DFT results

DFT (PBEsol) predicts that Y2RhSi2 (C2/m) has a density of states N(E) averaged over approximately E_F ± 0.4 eV of 0.637 states/eV per atom.

DFT-LDA gives the (110) surface plane of MnRu5Al4 (P4/mmm) (4.2 Å thick) (remark: doubtful: it includes the strain energy of another functional's geometry) a γ_surf of 2.91 J m⁻².

PBEsol+D3 predicts that the (110) surface plane of La3AuS6 (P-1) (3.6 Å thick) has a valence band maximum below the vacuum level of 5.16 eV.

DFT (PBEsol) predicts that Pt2AgCu4 (R3m) has a lowest zone-centre optic mode frequency (negative when imaginary) of 36.41 cm⁻¹.

r²SCAN+SOC predicts that In_Ge (site 1 of 4) in Ge3C2 (I-4m2) (with 3.33% indium) has a density of states N(E) averaged over approximately E_F ± 0.4 eV of 0.080 states/eV per atom.

r²SCAN+SOC predicts that In2Al2NAs3 (Amm2) has a density of states N(E) averaged over approximately E_F ± 0.4 eV of 0.149 states/eV per atom.

r2SCAN meta-GGA predicts that Hg_In in AgZnInSe3 (Cm) (1/6 substitution) has a substitution energy E_sub of 1.61 eV.

DFT (PBEsol) predicts that Nb3MoCo3 (P6mm) (remark: doubtful) has a mixing energy relative to Mo4Co3 and Nb4Co3 in the P6/mmm structure of -38.15 meV/atom.

HSE06 hybrid DFT predicts that Hf2CuGe (P21/m) (remark: doubtful: it includes the strain energy of another functional's geometry) has a formation energy from the elements of -0.48 eV/atom.

SOGGA gives RuPt14Pd (P4/mmm) a density of states N(E) averaged over approximately E_F ± 0.4 eV of 1.499 states/eV per atom.

DFT (PBEsol) gives Pt2TeSe3 (Pmc21) a mass per unit volume of 9.943 g/cc, a ⟨d_NN⟩ of 2.541 angstrom, an a-axis length of 3.851 angstrom, a b-axis lattice constant of 4.998 angstrom, a cell parameter along the c axis of 13.10 angstrom and a Te–neighbour distance averaged over the 3 closest atoms of 2.671 angstrom.

HSE06 hybrid DFT gives Ir_Ta in wolframite-type GaTaO4 (1/4 substitution) an a-axis length of 4.562 angstrom, a b-axis lattice constant of 5.548 angstrom, a cell parameter along the c axis of 4.982 angstrom, an average distance from the dopant site to its 6 nearest neighbors of 1.961 angstrom and a change in average atomic volume of -0.779 %.

DFT-LDA gives the (010) surface plane of CuCdGaS3 (Cm) (7.7 Å thick) an electron affinity χ of 4.24 eV.

r2SCAN meta-GGA predicts that AlSiCN (P3m1) has an a-axis length of 3.089 angstrom, a cell parameter along the c axis of 5.020 angstrom, a mass per unit volume of 3.245 g/cc, a ⟨d_NN⟩ of 1.846 angstrom and an Al–neighbour distance averaged over the 4 closest atoms of 1.924 angstrom.

N12 predicts that V_Ga× in Hf5Ga2Sb (Fmmm) (32-atom supercell, referenced to the pure elements) (remark: doubtful: it includes the strain energy of another functional's geometry) has a defect formation enthalpy ΔH_f of 3.00 eV.

HSE06 hybrid DFT predicts that Br_S in a sheet of YSI (1/12 substitution) (remark: doubtful: it includes the strain energy of another functional's geometry) has a substitution energy E_sub of 1.89 eV.